First-principles data

Task: estimate the RPBE result for the (010) surface of TaRh6In5 (Cmmm) (remark: on (010), nearest to Rh).
Answer: dissociative adsorption barrier of gas-phase H2 (RPBE) 0.15 eV, dissociation barrier of adsorbed H2 (RPBE) 0.03 eV and RPBE dissociative adsorption energy of H2 (adjacent fragments) -0.24 eV

Task: estimate the RPBE result for the (131) surface plane of thorium cobalt germanide ThCoGe2 (Cmcm, No. 63) (remark: on (131), nearest to Co).
Answer: dissociative adsorption barrier of gas-phase H2 (RPBE) 0.12 eV

Q: What does RPBE give for intermetallic Co3Ga4(001) (I-4m2, No. 119) (remark: on the first side of (001), nearest to Ga)?
A: The dissociative adsorption barrier of gas-phase H2 (RPBE) is 0.36 eV.

Q: What does RPBE give for Ba20OTe19(001) (P-1, No. 2) (remark: on (001), nearest to O)?
A: The dissociative adsorption barrier of gas-phase H2 (RPBE) is 0.16 eV and the H2 dissociation TS energy (RPBE) is 0.16 eV.

Q: What does RPBE give for intermetallic Ni3Ga2Al(01-12) (P-3m1, No. 164) (remark: on (01−12), next to Ni)?
A: The dissociative adsorption barrier of gas-phase H2 (RPBE) is 0.52 eV, the H2 dissociation TS energy (RPBE) is 0.52 eV and the RPBE dissociative adsorption energy of H2 (adjacent fragments) is -0.06 eV.

Task: estimate the RPBE result for the (01-12) surface of Rh2Te3 (R-3c) (remark: on (01−12), next to Rh and Te).
Answer: dissociative adsorption barrier of gas-phase H2 (RPBE) 1.30 eV, H2 dissociation TS energy (RPBE) 1.30 eV and RPBE dissociative adsorption energy of H2 (adjacent fragments) 0.77 eV

Q: What does RPBE give for the (011) surface of Rh4GaGeAs2 (Pm) (remark: on the As side of (011), next to Rh)?
A: The dissociative adsorption barrier of gas-phase H2 (RPBE) is 0.23 eV and the RPBE dissociative adsorption energy of H2 (adjacent fragments) is 0.11 eV.

Q: What does RPBE give for intermetallic NiCu4Zn(001) (C2, No. 5) (remark: on (001), nearest to Ni)?
A: The dissociative adsorption barrier of gas-phase H2 (RPBE) is 0.13 eV, the dissociation barrier of adsorbed H2 (RPBE) is 0.21 eV, the H2 dissociation TS energy (RPBE) is 0.07 eV and the RPBE dissociative adsorption energy of H2 (adjacent fragments) is -0.24 eV.

Task: estimate the RPBE result for intermetallic Ta8W7Au6(001) (Fmmm, No. 69) (remark: on (001), nearest to Au).
Answer: dissociative adsorption barrier of gas-phase H2 (RPBE) 0.83 eV

Q: What does RPBE give for S4Sc4Se(001) (I4/m, No. 87) (remark: on (001), next to Sc and Se)?
A: The dissociative adsorption barrier of gas-phase H2 (RPBE) is 1.78 eV, the H2 dissociation TS energy (RPBE) is 1.78 eV and the RPBE dissociative adsorption energy of H2 (adjacent fragments) is 1.73 eV.

Task: estimate the RPBE result for the (001) surface of Ni2Pt3Au2 (I4/mmm) (remark: on (001), next to Au).
Answer: dissociative adsorption barrier of gas-phase H2 (RPBE) 0.95 eV, H2 dissociation TS energy (RPBE) 0.95 eV and RPBE dissociative adsorption energy of H2 (adjacent fragments) 0.42 eV

Task: estimate the RPBE result for Ge2PSi9Zr6(001) (P-1, No. 2) (remark: on (001), next to P and Zr).
Answer: dissociative adsorption barrier of gas-phase H2 (RPBE) 0.78 eV and H2 dissociation TS energy (RPBE) 0.78 eV

Q: What does RPBE give for intermetallic V4Ni12Cu3Zn(001) (P2_1/m, No. 11) (remark: on (001), next to Cu)?
A: The dissociative adsorption barrier of gas-phase H2 (RPBE) is 0.54 eV, the H2 dissociation TS energy (RPBE) is 0.54 eV and the RPBE dissociative adsorption energy of H2 (adjacent fragments) is -0.06 eV.

Q: What does RPBE give for the (100) surface plane of tricopper arsenide (Cu3As) (I-43d, No. 220) (remark: on (100), nearest to Cu)?
A: The dissociative adsorption barrier of gas-phase H2 (RPBE) is 0.58 eV, the H2 dissociation TS energy (RPBE) is 0.58 eV and the RPBE dissociative adsorption energy of H2 (adjacent fragments) is -0.24 eV.

Q: What does RPBE give for the (130) surface plane of scandium hafnium tantalum germanide ScHf6TaGe16 (C2, No. 5) (remark: on the HfTaGe6 side of (130), next to Ta)?
A: The dissociative adsorption barrier of gas-phase H2 (RPBE) is 0.03 eV, the dissociation barrier of adsorbed H2 (RPBE) is 0.34 eV and the H2 dissociation TS energy (RPBE) is 0.03 eV.

Task: estimate the RPBE result for intermetallic NiZn2(001) (Cmm2, No. 35) (remark: on the Ni side of (001), next to Ni).
Answer: dissociative adsorption barrier of gas-phase H2 (RPBE) 0.10 eV, dissociation barrier of adsorbed H2 (RPBE) 0.21 eV and H2 dissociation TS energy (RPBE) 0.10 eV

Q: What does RPBE give for the (001) surface plane of chromium gallium boride Cr4GaB4 (Pmmn, No. 59) (remark: on (001), nearest to Ga)?
A: The dissociative adsorption barrier of gas-phase H2 (RPBE) is 0.37 eV, the H2 dissociation TS energy (RPBE) is 0.37 eV and the RPBE dissociative adsorption energy of H2 (adjacent fragments) is -0.55 eV.

Task: estimate the RPBE result for the (001) surface plane of copper nickel iridium telluride CuNi40IrTe32 (Pm, No. 6) (remark: on the CuIrTe6 side of (001), nearest to Ir).
Answer: dissociative adsorption barrier of gas-phase H2 (RPBE) 0.34 eV and H2 dissociation TS energy (RPBE) 0.34 eV

Task: estimate the RPBE result for C3NScTi3(001) (P4/nmm, No. 129) (remark: on (001), next to N and Sc).
Answer: dissociative adsorption barrier of gas-phase H2 (RPBE) 0.86 eV, H2 dissociation TS energy (RPBE) 0.86 eV and RPBE dissociative adsorption energy of H2 (adjacent fragments) 0.82 eV

Q: What does RPBE give for the (010) surface plane of potassium tungsten oxide K4W4O13 (Cmcm, No. 63) (remark: on (010), next to O)?
A: The dissociative adsorption barrier of gas-phase H2 (RPBE) is 2.66 eV and the H2 dissociation TS energy (RPBE) is 2.66 eV.

Task: estimate the RPBE result for B8Br3Ir6Pt2(001) (P-1, No. 2) (remark: on (001), next to B and Pt).
Answer: dissociative adsorption barrier of gas-phase H2 (RPBE) 0.73 eV and H2 dissociation TS energy (RPBE) 0.73 eV

Q: What does RPBE give for the (110) surface of CsCl-type LiAu (Pm-3m) (remark: on (110), next to Au and Li)?
A: The dissociative adsorption barrier of gas-phase H2 (RPBE) is 0.70 eV and the H2 dissociation TS energy (RPBE) is 0.70 eV.

Q: What does RPBE give for GeMgNa2O4(100) (I-4, No. 82) (remark: on (100), nearest to O)?
A: The dissociative adsorption barrier of gas-phase H2 (RPBE) is 0.25 eV and the H2 dissociation TS energy (RPBE) is 0.25 eV.

Task: estimate the RPBE result for the (0001) surface plane of indium aluminum nitride In5Al7N7 (P3m1, No. 156) (remark: on the second side of (0001), next to In).
Answer: dissociative adsorption barrier of gas-phase H2 (RPBE) 1.71 eV, H2 dissociation TS energy (RPBE) 1.71 eV and RPBE dissociative adsorption energy of H2 (adjacent fragments) 1.20 eV

Q: What does RPBE give for the (103) surface plane of rhodium iridium arsenide Rh5IrAs3 (I-4m2, No. 119) (remark: on the Rh2Ir side of (103), nearest to Ir)?
A: The dissociative adsorption barrier of gas-phase H2 (RPBE) is 0.10 eV and the H2 dissociation TS energy (RPBE) is 0.10 eV.

Q: What does RPBE give for orthorhombic platinum monogermanide(011) (remark: on (011), next to Pt)?
A: The dissociative adsorption barrier of gas-phase H2 (RPBE) is 0.86 eV, the H2 dissociation TS energy (RPBE) is 0.86 eV and the RPBE dissociative adsorption energy of H2 (adjacent fragments) is 0.70 eV.

Q: What does RPBE give for the (001) surface of Sr4La12Ni16Sn29Sb3 (Cmm2) (remark: on the SnSb side of (001), next to Sb, Sn and Sr)?
A: The dissociative adsorption barrier of gas-phase H2 (RPBE) is 0.33 eV, the H2 dissociation TS energy (RPBE) is 0.33 eV and the RPBE dissociative adsorption energy of H2 (adjacent fragments) is 0.22 eV.

Q: What does RPBE give for the (010) surface plane of tantalum tungsten chromium carbide Ta5WCrC5 (Cmmm, No. 65) (remark: on the first side of (010), next to C and Ta)?
A: The dissociative adsorption barrier of gas-phase H2 (RPBE) is 0.62 eV, the H2 dissociation TS energy (RPBE) is 0.62 eV and the RPBE dissociative adsorption energy of H2 (adjacent fragments) is 0.42 eV.

Task: estimate the RPBE result for the (001) surface plane of zirconium rhodium tin antimonide ZrRh2SnSb2 (P-4m2, No. 115) (remark: on (001), next to Rh).
Answer: dissociative adsorption barrier of gas-phase H2 (RPBE) 0.23 eV, H2 dissociation TS energy (RPBE) 0.23 eV and RPBE dissociative adsorption energy of H2 (adjacent fragments) 0.21 eV